a free-standing (110) film of 6 cation layers cut from tetragonal (P42/nmc) Hf0.5Zr0.5O2, indexed on a 3.6 × 3.6 × 5.2 Å cell, Hf and Zr in alternate planes, with 1 H2O taken up on each face per 26 Å² cell by r²SCAN on r²SCAN+rVV10 geometries (remark: not checked against measurements; it may have no barrier to the lower form; only metastable) → E_rel w.r.t. monoclinic P21/c bulk and H2O(g) at 0 K 319.8 meV per cation
free-standing (110) slab of nonpolar orthorhombic (Pbcn) ZrO2 with 4 cation layers, orientation given for a 5.0 × 5.6 × 5.2 Å bulk cell, each surface carrying 2 adsorbed H2O per 39 Å² by LDA on r²SCAN+rVV10 geometries (remark: not checked against measurements; the Pbcn crystal isn't quite a minimum; it may have no barrier to the lower form; only metastable) → E_rel w.r.t. monoclinic P21/c bulk and H2O(g) at 0 K 147.2 meV per cation
unsupported (100) nanosheet comprising 6 cationic layers of m-HfO2 (P21/c), 3 H2O adsorbed on each surface per 27 Å² cell by PBEsol on r²SCAN+rVV10 geometries (remark: not checked against measurements) → E_rel w.r.t. monoclinic P21/c bulk and H2O(g) at 0 K -140.7 meV per cation